t-AlF₃; DFT (r2SCAN); density: 2.98 g/cm³; energy above competing phases: 23 meV/atom; cohesive energy: 5.40 eV/atom; vs lab value: AlF3 (R-3c): density 3.197 g/cm³ (293 K), cohesive energy 5.35 eV per atom (heats of formation)
IrTe2 (space group C2/m); DFT (r2SCAN); density: 10.21 g/cm³; energy above competing phases: -58 meV/atom; cohesive energy: 4.23 eV/atom; states at Fermi level: 0.17 per eV per atom; vs lab value: IrTe2 (P-3m1): density 10.3 g/cm³ (X-ray density)
Na₂O₂Zn (space group P2₁/c); DFT (r2SCAN); density: 3.69 g/cm³; energy above competing phases: -4 meV/atom; cohesive energy: 3.40 eV/atom
Ge₂Lu₂O₇ (space group C2/m); DFT (r2SCAN); density: 6.76 g/cm³; energy above competing phases: 28 meV/atom; cohesive energy: 6.11 eV/atom
In₄MgNi (space group P4/mmm); r2SCAN+rVV10; density: 6.55 g/cm³; energy above competing phases: 77 meV/atom; cohesive energy: 2.96 eV/atom; states at Fermi level: 0.35 per eV per atom
SiW₂ (space group Fddd); DFT (r2SCAN); density: 15.21 g/cm³; energy above competing phases: -1 meV/atom; cohesive energy: 7.03 eV/atom; states at Fermi level: 0.39 per eV per atom
N₂Ra₃Sb₂Sr₃ (space group P6₃/mmc); r2SCAN+rVV10; density: 6.41 g/cm³; energy above competing phases: 37 meV/atom; cohesive energy: 3.62 eV/atom
AsBe₂P₃Si₂ (space group C2); r2SCAN+rVV10; density: 2.93 g/cm³; energy above competing phases: 4 meV/atom; cohesive energy: 4.31 eV/atom
Pd₄Sb₂Sr (space group I4/mcm); r2SCAN+rVV10; density: 8.91 g/cm³; energy above competing phases: 35 meV/atom; cohesive energy: 4.26 eV/atom; states at Fermi level: 0.44 per eV per atom
CuO₃V (space group P-1); r2SCAN+U; density: 4.13 g/cm³; energy above competing phases: 13 meV/atom
Ag₂O₃Ti (space group C2/c); DFT (r2SCAN); density: 6.48 g/cm³; energy above competing phases: 9 meV/atom; cohesive energy: 4.89 eV/atom
LiOsSc₂ (space group Fm-3m); DFT (r2SCAN); density: 6.91 g/cm³; energy above competing phases: 5 meV/atom; cohesive energy: 4.74 eV/atom; states at Fermi level: 0.72 per eV per atom
AlFe₆Ga₂ (space group C2/m); DFT (r2SCAN); density: 7.39 g/cm³; energy above competing phases: 35 meV/atom; cohesive energy: 4.26 eV/atom; states at Fermi level: 0.32 per eV per atom
AlCd₃InO₆ (space group R3m); DFT (r2SCAN); density: 6.36 g/cm³; energy above competing phases: 113 meV/atom; cohesive energy: 4.14 eV/atom
Hg₆La (space group P4/mmm); DFT (r2SCAN); density: 11.91 g/cm³; energy above competing phases: 21 meV/atom; cohesive energy: 1.24 eV/atom; states at Fermi level: 0.51 per eV per atom
CdLi₂S₈Sn₃ (space group R-3m), NM calculation; DFT (r2SCAN); density: 3.98 g/cm³; cohesive energy: 3.45 eV/atom